Computed values

Calculations on WMoS4 in C2/m with DFT (PBE) (remark: doubtful: it includes the strain energy of another functional's geometry) yield a formation energy of -0.88 eV atom⁻¹. Calculations on Li₄TaBiNb₂O₁₂ in R3 with DFT (r2SCAN) (remark: doubtful: it includes the strain energy of another functional's geometry) yield a formation energy of -2.43 eV atom⁻¹.